First-principles data

Within DFT-PBEsol, AlCoNiTi in F-43m, cubic (at 8 GPa) (remark: without LO-TO splitting) is found to have a highest optical phonon frequency at Γ of 361 cm^-1.
B20 AlPd (+1% biaxial strain in the (001) plane) was studied in MEAM (force field) (remark: without LO-TO splitting), where its highest optical phonon frequency at Γ equals 314 cm^-1.
tetradymite Bi2Te2S (+3.6% shear strain between [11-20] and [0001]) was studied in BEEF-vdW (remark: without LO-TO splitting), where its highest optical phonon frequency at Γ equals 191 cm^-1.
Sn4PbSe5 in I4/m (at 4 GPa) was studied in DFT-PBEsol (remark: without LO-TO splitting), where its highest optical phonon frequency at Γ equals 144 cm^-1.